Crystal; Space group; Case; Theory; Remark; Result
α-cristobalite SiO2(101) surface with 4.9 single silanol groups per nm²; -; "N atom (in C10H26MoN3O; bonded to H, C and Mo) of the adsorbed product of the step O-Mo(NtBu)2(NMe2)* + H2O → O-Mo(NtBu)(NHtBu)(NMe2)(OH)* (earlier: Mo(NtBu)2(NMe2)2 binds at O-H and loses NMe2 as HNMe2), θ = 0.61 nm⁻²"; r²SCAN on r²SCAN+rVV10 geometries; the product may have lower forms; "initial-state Bader charge of N (no core hole) -1.21 e; net Bader charge of the core-ionized nitrogen atom, core-hole charge included -1.18 e; screening electrons gained by the adsorbate with the core hole (Bader count, which overstates charge transfer) 0.14"
β-silicon nitride; No. 176; Hf-Mg pair (Hf_Si–Mg_Si), charge -2, atom: N with 1 Si at 1.62 Å, 1 Hf at 1.89 Å and 1 Mg at 1.93 Å, 1.9 Å from the defect; DFT-r2SCAN; -; "ground-state partial charge on nitrogen from Bader analysis -1.96 e; change in N Bader charge relative to the perfect crystal 0.35 e"